DFT results

Compound; Symmetry; Functional; Bulk modulus [GPa]
LiNbO3-type ZnGeO₃; R3c, rhombohedral; r²SCAN; 226